Computed values

Formula & Case & Functional & Shortest B-O bond length between adsorbate and surface [Å] & min. d(H···I), H-bond with surface O-H as the donor [Å] & Largest B-I bond length change upon adsorption [Å] \\
\hline
adsorbed BI$_3$ on alpha-cristobalite SiO$_2$(101), 4.9 single SiOH/nm² & coverage 0.61 per nm², intact & r2SCAN+rVV10 & 1.52 & 2.71 & 0.149 \\